NiPtFe2 [Pmmm, #47] by PET-OMat-S (machine-learned potential) (remark: without LO-TO splitting) → top optical phonon 242 cm⁻¹
PbLi3 [Fm-3m, #225], point defect H_i (q = 0), supercell of 32 atoms by PBEsol → density of states within about 0.4 eV of the Fermi level 0.306 states/eV per atom
ordered Cd0.5Zn0.5O [P-4m2, #115], point defect Cu_i (q = 0), 32-atom cell, μ_i = μ_i(pure element) by r2SCAN (remark: doubtful: it includes the strain energy of another functional's geometry) → defect formation energy 1.2 eV
ordered InSe0.5S0.5 [P-3m1, #164] by r2SCAN+D4 → energy of formation -0.7 eV per atom
ordered Hf0.5Zr0.5O2, thin film exposing the (010) face, slab thickness of about 10 Å, surface indexed in the ordered cell by PBEsol → lattice constant a 5.048 Å, lattice constant b 5.231 Å, mean distance to the nearest neighbour 2.052 Å, height between the outermost atoms 9.259 Å
IrCu2Al3 [Cmmm], (100) surface, 4.2 Å film by PBEsol → work function 4.7 eV
CuSr2O3 [Immm, #71], point defect V_Sr (q = 0), 30-atom cell, μ_i = μ_i(pure element) by MACE-MPA-0 (machine-learned potential) → defect formation energy 5.6 eV
L10 ZnPt, point defect Pd_Pt, with 6.25% palladium by PBE → lattice constant a 2.884 Å, lattice constant c 3.511 Å, mean distance from the doped site to its 12 nearest neighbours 2.754 Å, change in volume per atom -0.159 %
MgZn4S5 [Imm2], (100) surface, 3.8 Å film by PBEsol → surface energy 0.4 J/m²
t-SnBaF4, two-dimensional crystal, thickness 1 layer by PBE+D3(BJ) → mean distance to the nearest neighbour 2.346 Å, height between the outermost atoms 8.313 Å, lattice constant a 4.391 Å
TaScB4 [Pmmm, #47], point defect Nb_Sc, 1/4 substitution by r2SCAN → density of states within about 0.4 eV of the Fermi level 0.169 states/eV per atom
MoSi2-type Au2Al [I4/mmm] by PET-OMAD-S (machine-learned potential) → volume 16 Å³ per atom
TaHf4C5 [I4/m, #87] by MACE-MPA-0 (machine-learned potential) → elastic constant C44 212.0 GPa, Poisson's ratio (Hill average) 0.209
Ge2BiSbTe5 [Cm, #8], (010) surface, 12.3 Å thin film by LDA → ionization potential 4.9 eV
cubic TiBaO3 [Pm-3m, #221], point defect V_Ba (q = 0), supercell of 40 atoms by LDA (remark: doubtful) → net spin moment of the cell 0.420 μB, largest spin moment on one atom 0.018 μB
Al2Mo3Ta3C4 [P3m1, #156] by PBEsol → energy of formation -0.5 eV per atom